| Crystal | Space group | Functional | K0 [GPa] |
|---|---|---|---|
| GaAl₁₂ | R3̄m | r²SCAN | 90 |